First-principles data

Compound & Symmetry & Case & Method & Remark & Result \\
\hline
LaN$_2$Zr & R$\bar{3}$m & molybdenum atom occupying a zirconium lattice site, 1/7 substitution & DFT-r2SCAN & - & a 3.376 Å; lattice constant c 17.52 Å; average distance from the dopant site to its 6 nearest neighbors 2.304 Å; atomic volume change ΔΩ/Ω$_0$ -1.453 % \\
ilmenite CdO$_3$Sn & R$\bar{3}$ & neutral native cadmium interstitial, vs. pure elements, 40 atoms/cell & BEEF-vdW & doubtful: it includes the strain energy of another functional's geometry & formation enthalpy 3.49 eV \\
CrSbSe & P213 & - & DFT-r2SCAN & - & computed band gap 0.74 eV \\
Sr2Ag2NiO2Se2 & I4/mmm & (100) surface, 5.9 Å film & DFT-HSE06 & - & net spin moment 0.22 Bohr magnetons per atom \\
(101)-oriented Al$_5$RhRu$_4$ surface & P4/m & 10.8 Å thick & DFT-r2SCAN & - & γ$_{surf}$ 2.79 J/m2 \\
Na$_3$NbSe$_4$ & I$\bar{4}$3m & neutral niobium antisite on the sodium site, vs. pure elements, 32 atoms/cell & DFT-HSE06 & doubtful: it includes the strain energy of another functional's geometry & formation enthalpy 2.81 eV \\
Co$_2$NiPt & P4/mmm & - & PBEsol+DMFT & - & largest persistent d-electron local moment in the paramagnet 1.201 μ_B; largest equal-time local magnetic moment of any d shell 1.750 μ_B \\
MoNi$_4$Ru$_3$ & Cm & neutral ruthenium monovacancy (next to 3 Mo, 3 Ni and 6 Ru), vs. pure elements, 24 atoms/cell & DFT-r2SCAN & - & formation enthalpy 1.58 eV \\
C$_3$Cu$_2$S$_3$ & P$\bar{1}$ & magnesium atom occupying a sulfur lattice site (site 1 of 3), 1/12 substitution & PET-OMat-S (machine-learned potential) & - & ΔE$_{sub}$ 0.85 eV \\
CdPb$_4$Se$_2$Te$_3$ & Cm & sulfur atom occupying a selenium lattice site (next to 3 Cd and 3 Pb), 1/6 substitution & PET-OMat-S (machine-learned potential) & - & ΔE$_{sub}$ 0.14 eV \\
RhS$_3$Sb & P2$_1$/m & - & r²SCAN+D3(BJ) & - & formation energy -0.48 eV atom⁻¹ \\
Cd5HgS3Se3 & Cm & neutral Hg-on-Cd antisite (site 2 of 5), 36-atom cell & DFT-HSE06 & - & average displacement of first-nearest-neighbor atoms away from the defect site 0.014 Å; largest atomic shift in the host crystal 0.021 Å \\
(110)-oriented Pb$_3$S$_3$Se$_2$Sn$_2$ surface & I4mm & 11.8 Å thick & sX-LDA & - & IP 4.77 eV \\
AgSn$_2$ & I4/mmm & - & BEEF-vdW & - & density of electronic states g(E) within roughly 0.4 eV on either side of the Fermi level 0.401 states/eV per atom \\
(11$\bar{2}$0)-oriented ClHNiO surface & P6$_3$mc & 8.3 Å thick & DFT-HSE06 & - & γ$_{surf}$ 0.35 J/m2 \\
(110)-oriented PdPt$_4$Ti$_5$ surface & P4/mmm & 7.9 Å thick & DFT-HSE06 & - & computed band gap 0.00 eV \\